Computed values

| compound | space group | case | functional | remark | result |
|---|---|---|---|---|---|
| the aqueous conversion of [MoF3(OH)(H2O)2] (distorted octahedral, triplet) to [MoF3(OH)(H2O)] (trigonal bipyramidal, triplet) | - | balanced by liquid water | PBE0-D3(BJ)/SMD//B3LYP-D4 with no outer waters | not checked against measurements | standard Gibbs free energy change at 25 °C 18.4 kJ/mol |
| bare TiN(100) versus amorphous SiO$_2$ with 4.1 OH per nm² | - | initial uptake of MoOCl4 after the inhibitor acetylacetone (enol) (100 Pa; a layer with a one-molecule gap in each cell wherever it stays), gas-phase precursor at a pressure of 10 Pa | transition-state theory on r²SCAN+rVV10 (no better than guessing on published processes) | this method missed its lab check on sticking probabilities; first steps on ideal surfaces, not a film's selectivity; one patch of a glass that a learned potential made; the slab has a lower form; this approach missed its lab check on selectivity; uptake on TiN(100) may be too high | log₁₀(r(TiN(100))/r(SiO$_2$)), T = 250 °C 1.2; log₁₀(r(TiN(100))/r(SiO$_2$)), T = 400 °C 1.8; log₁₀(r(TiN(100))/r(SiO$_2$)), T = 550 °C 2.3 |
| the gas-phase ion-pair formation e⁻ + Mo(O)MeCl → MoOCl⁺ + CH3⁻ + e⁻ | - | - | CCSD(T)//ωB97X-D3(BJ) | not checked against measurements; some of this molecule's thresholds have a large triples correction | thermodynamic energy threshold E$_{thr}$ at 0 K 11.05 eV |
| gaseous SnBrI2 | - | name: bromodiiodotin | ωB97M-V without VV10//ωB97X-D3(BJ) | - | net dipole moment 1.41 D |
| [Co(CH$_4$N$_2$O)(H$_2$O)$_5$]²⁺ dissolved in water | - | octahedral, quartet, ligand bound by 1 carbonyl O; ligand, in any protonation state: urea | ωB97M-V/SMD//B3LYP-D4 with no outer waters | - | energy of the highest occupied molecular orbital -10.342 eV; LUMO energy level (E$_{LUMO}$, potentially a diffuse state) 0.378 eV; solvation energy ΔE$_{solv}$ in implicit solvent -848.2 kJ/mol; μ (center-of-mass origin) 7.07 D |
| bixbyite indium(III) oxide | - | substitutional cobalt impurity at the indium site, In site with S$_6$ symmetry, neutral charge state, defect concentration 1 × 10²⁰ cm⁻³ | PBEsol (partly with r²SCAN force constants) + T-matrix and Boltzmann transport | the same calculation in r2SCAN missed its lab check | 300 K lattice thermal conductivity with phonon MFPs boundary-limited to 20 nm 3.43 W/m·K; 300 K lattice thermal conductivity with phonon MFPs boundary-limited to 100 nm 5.73 W/m·K; 300 K lattice thermal conductivity with phonon MFPs boundary-limited to 1000 nm 9.65 W/m·K |
| amorphous Al$_2$O$_3$ surface bearing 7.2 OH groups per nm² | - | reaction Mo(CO)6 → Mo(CO)5* + CO at a full inhibitor layer of iodoethane (bound by EtI + H* → C2H5* + HI; 4.5 per nm²), less one molecule per cell,, 1.11 nm² supercell, gas pressure 10 Pa | transition-state theory on rev-vdW-DF2//r²SCAN+rVV10 | not checked against measurements; an unconfirmed saddle; one patch of a glass that a learned potential made; the slab has a lower form; with estimated vibrations | Arrhenius activation energy of the reaction from the adsorbed state at 250 °C 1.38 eV; log10 of the first-order rate constant for reaction of the adsorbed species, in s⁻¹, at 250 °C -1.2; common logarithm of the rate coefficient for the reverse process (per second) at 250 °C 10.2; lg of the reactive collision probability at the surface at 250 °C -14.3 |
| non-crystalline In–Ga–Zn oxide with [In]:[Ga]:[Zn] = 2:1:1 | - | O atom (bonded to 2 In and 1 Ga; 2.97 Å from the defect) at an O vacancy holding one H (charge -1; as H on metal; the missing O was bonded to 1 In, 1 Ga and 1 Zn; nearest metals In at 2.2 Å, In at 2.6 Å, Ga at 3.3 Å, Zn at 3.6 Å and Ga at 3.8 Å) | HSE06 on r²SCAN geometries | such values missed their lab check; a learned potential made the glass; it may ionize in a larger cell; metals trap two of the electrons, and in HSE06 such forms are almost never as stable as charge +1; includes a lasting rearrangement of the glass | nuclear quadrupole coupling constant C_Q of ¹⁷O 5.97 MHz |
| reaction Rh(C2H4)2(Cp)* → Rh(cyclo[CCHCHCHCH])(C2H4)2* + H* on Rh(111) precovered with 12.7 H per nm² | - | A = 1.57 nm² | rev-vdW-DF2 | this method missed its lab check on clean surfaces' barriers | intrinsic activation energy of the surface step, from the adsorbed reactant 0.42 eV; ΔE$_{TS}$ relative to the clean surface (gas-phase reference for both) 0.17 eV |
| gaseous Si3H8 | - | N$_2$ bath gas at 100 Pa, reactant at 10 Pa | unimolecular rate theory on CCSD(T)//PBE0-D3(BJ) | the same calculation in ωB97M-V missed its lab check on main-group rates | log10 of an upper bound on the summed rates of all one-step unimolecular decomposition channels in s⁻¹ at 100 °C -13.6; log10 of an upper bound on the summed rates of all one-step unimolecular decomposition channels in s⁻¹ at 200 °C -7.0; log10 of an upper bound on the summed rates of all one-step unimolecular decomposition channels in s⁻¹ at 300 °C -2.7; log10 of an upper bound on the summed rates of all one-step unimolecular decomposition channels in s⁻¹ at 400 °C 0.2; temperature at which the upper bound on the total single-step unimolecular decomposition rate constant reaches 0.01 s⁻¹ 320 °C |
| IGZO | P2/m, #10 | complex formed by a substitutional silicon impurity at the gallium site and a substitutional nitrogen impurity at the oxygen site, Ga and Zn ordered in rows, charge 0, C1 symmetry, local vibrational mode: the 4th highest of 4 | r2SCAN meta-GGA | its lab check passed, but had no case like this | harmonic vibrational frequency shift on substituting ³⁰Si for the defect's ²⁸Si -7.8 cm-1; harmonic wavenumber shift Δν for ¹⁵N-for-¹⁴N substitution at the defect's nitrogen atom -1.1 cm-1; ¹⁶O → ¹⁸O isotope shift of the harmonic frequency for an O atom 1.68 Å from the defect Si atom -22.3 cm-1 |
| Si2N2O | Cmc21 | F on O's site next to P on Si's site, charge -2, atom: F with 1 Si at 1.59 Å, part of the defect | HSE06 ΔSCF on r²SCAN geometries | such values missed their lab check, which had only other elements | F 1s core-level shift with respect to F_O in the +1 charge state -4.26 eV |